First-principles data

Rb2PbBr4 [Pbam] by r2SCAN+rVV10 → C44 6.4 GPa, C55 11.9 GPa, C66 8.0 GPa
Ag4RuSc5 [P4/mmm] by r2SCAN meta-GGA → CIE 1976 lightness 70, CIE a* 6, color parameter b* 2, C* 7
TiTaMnFe [P4mm] by r2SCAN meta-GGA → 3d-projected electron count per Ti site in the occupied bands 2.9, band center ε_3d − E_F of occupied Ti states -2.00 eV, 5d-projected electron count per Ta site in the occupied bands 4.1, band center ε_5d − E_F of occupied Ta states -2.85 eV, 3d-projected electron count per Mn site in the occupied bands 6.0, band center ε_3d − E_F of occupied Mn states -1.62 eV
Ag6Mg6La [Immm] by r2SCAN meta-GGA → average Bader charge of La 1.24 e, average Bader charge of Mg 1.25 e, average Bader charge of Ag -1.44 e
IrPuRbO6 [C2/m] by r2SCAN+U → atomic volume 16.7 Å³ per atom
Sn4Na3Cl12 [Im-3] by r2SCAN+rVV10 → shortest Na–Cl bond length 2.75 Å, shortest Sn–Cl bond length 2.75 Å
Co2LiCs3Br8 [P-3m1] by r2SCAN+U+rVV10 shifted to the HSE06 gap → refractive index n (λ → ∞) 1.74, clamped-ion dielectric permittivity ε(∞) 3.03, n(589 nm) 1.77, optical anisotropy Δn in the long-wavelength limit 0.026, Δn at 589 nm 0.028, Abbe number V_d 31
BaSrV4N8 [P-31m] by r2SCAN + SOC → valence-band spin splitting Δ_v 0.00 meV, valence-band spin-splitting coefficient α 0.00 eV Å, spin-splitting energy ΔE (CB) 0.00 meV, k-linear conduction-band spin-splitting coefficient 0.00 eV Å